Calculated properties

1. α-cristobalite SiO2(101) with 4.9 single silanols per nm², etch step (*O)3Si(CF3) + HF(g) + H2O(g) → (*O)2SiF(CF3) + *OH + H2O(g) (HF breaking the Si-O back bond, with H2O as the proton's relay), 1.63 nm² cell: HSE06-D3(BJ)//r²SCAN+rVV10 with a ωB97M-V cluster correction (remark: not checked against measurements) combined adsorption energy E_ads of both molecules in the pre-reaction complex (negative if favourable) -1.25 eV, energy of the separated products relative to the separated reactants 0.96 eV